formula & space group & functional & remark & result \\
\hline
SrBiGaO$_5$ & C2/c, no. 15 & r2SCAN shifted to the HSE06 gap & - & calculated onset above band gap 0.35 eV; onset of direct absorption at 10 per μm 3.33 eV; direct absorption at 589 nm 0.00 per μm; efficiency of an ideal solar cell 0.5 μm thick by direct absorption 5.3 % \\
Li$_6$AsS$_5$At & P1, no. 1 & r2SCAN & - & mean Bader charge (Li) 0.89 e; mean Bader charge (As) 1.23 e; mean Bader charge (S) -1.14 e; mean Bader charge (At) -0.86 e \\
Pu2BrCl3 & C2/m & r2SCAN+rVV10 & - & magnetisation 0.79 T \\
NbNiB$_3$ & Cmcm, no. 63 & r2SCAN & - & interband ε2 (3 eV) 15; interband ε2 (5 eV) 9.6 \\
CaYPt$_2$ & Pmn2$_1$, no. 31 & r2SCAN & - & states at Fermi level with spin-orbit coupling 0.36 per eV per atom; cohesive energy with spin-orbit coupling 5.24 eV/atom \\
Mg3Rh3Ga & Cmmm & r2SCAN & - & unscreened plasma energy of free electrons 4.65 eV; least unscreened plasma energy over polarisations 4.40 eV; lowest plasmon 16.19 eV; plasmonic quality −ε1/ε2 at 633 nm 0.16; sunlight absorbed by an opaque piece 44 %; daylight through a 10 nm film 31 % \\
C$_2$H$_8$Cl$_3$CuN (DMACuCl3) & P$\bar{1}$, no. 2 & r2SCAN+rVV10 & - & electrons per atom (filled shells, C 2p) 3.1; band centre from the valence band top (filled shells, C 2p) -5.24 eV; electrons per atom (filled shells, Cl 3p) 5.6; band centre from the valence band top (filled shells, Cl 3p) -2.14 eV \\
Ca$_2$Al$_3$O$_6$F & P$\bar{1}$, no. 2 & r2SCAN+SOC & - & r2SCAN gap with the coupling 5.27 eV \\
Na3CeBr6 & R3 & HSE06 & - & calculated least direct gap 4.84 eV \\
Ti$_2$FeRh$_5$B$_2$ & P4/mbm, no. 127 & r2SCAN & - & resistivity times mean free path along worst axis 57.3 ×10⁻¹⁶ Ω m²; spin polarisation of current -26 % \\
K3Sc3UTe8 & R-3m & r2SCAN+rVV10 & - & nearest neighbours (Sc–Te) 2.94 Å; nearest neighbours (U–Te) 3.07 Å; nearest neighbours (K–Te) 3.47 Å \\
LaCeSiCl2 & P3m1 & r2SCAN+rVV10 & - & volume 29 Å³/atom \\
ZrV$_2$B$_2$ & I4/mmm, no. 139 & r2SCAN & metallic, and in good metals electrons carry most of the heat & electronic thermal conductivity by Wiedemann Franz at 300 K 62 W/(m K); bulk over shear modulus 1.61; longitudinal sound speed 8.05 km/s; transverse sound speed 4.70 km/s; mean sound speed 5.21 km/s; Debye temperature 684 K; minimum lattice thermal conductivity 1.9 W/(m K) \\
Li$_3$RaSb$_2$ & C2/m, no. 12 & r2SCAN+rVV10 & - & distance to the next valence band 0.17 eV \\
C$_4$H$_6$O$_6$ (2,3-dihydroxysuccinic acid) & P$\bar{1}$, no. 2 & r2SCAN+SOC & - & valence spin splitting 0.00 meV; valence spin splitting coefficient α 0.00 eV Å; conduction spin splitting 0.00 meV; conduction spin splitting coefficient α 0.00 eV Å \\
La4SnBiO & Cmcm & r2SCAN+rVV10 & - & field gradient Vzz (Sn) 3.31 ×10²¹ V/m²; field gradient's asymmetry (Sn) 0.49; field gradient Vzz (Bi) -12.8 ×10²¹ V/m²; field gradient's asymmetry (Bi) 0.27; quadrupole coupling size (Bi) 130 MHz; highest NQR line (Bi) 21.6 MHz \\
potassium ferricyanide (K$_3$Fe(CN)$_6$), 1M polytype & - & r2SCAN & - & elastic constant (C44) 5.9 GPa; elastic constant (C55) 10.2 GPa; elastic constant (C66) 1.4 GPa; elastic constant (C15) -2.0 GPa; elastic constant (C25) 2.3 GPa; elastic constant (C35) 2.2 GPa \\
Y$_{10}$C$_3$Bi$_4$ & I4/mmm, no. 139 & r2SCAN+rVV10 & - & colour CIELAB (L*) 60; colour CIELAB (a*) 5; colour CIELAB (b*) -10; colour CIELAB (C*) 11 \\
Ac4CuO7 & C2/m & r2SCAN+U & - & magnetic moment 0.0 μB/atom \\
NaSn$_5$ & P$\bar{4}$2$_1$m, no. 113 & r2SCAN & - & interband ε2 (3 eV) 20; interband ε2 (5 eV) 5.8 \\
MnFe2Sn3 & Cmmm & r2SCAN & - & reflectance (450 nm) 45 %; reflectance (550 nm) 54 %; reflectance (633 nm) 54 %; reflectance (650 nm) 54 % \\
Sr3Mg3Zn8 & Immm & r2SCAN & - & absorption of a small sphere in water (400 to 700 nm) 19 μm²/μm³; absorption of a small sphere in water (700 to 1350 nm) 3.2 μm²/μm³ \\
AgPdIrF$_6$ & P4$_2$nm, no. 102 & r2SCAN shifted to the HSE06 gap & - & calculated onset above band gap 0.04 eV; onset of direct absorption at 10 per μm 1.66 eV; direct absorption at 589 nm 35 per μm; efficiency of an ideal solar cell 0.5 μm thick by direct absorption 29.3 % \\
La$_6$YIn$_2$ & C2/m, no. 12 & r2SCAN & - & unscreened plasma energy of free electrons 2.37 eV; least unscreened plasma energy over polarisations 2.21 eV; lowest plasmon 10.73 eV; plasmonic quality −ε1/ε2 at 633 nm 0.49; sunlight absorbed by an opaque piece 33 %; daylight through a 10 nm film 20 % \\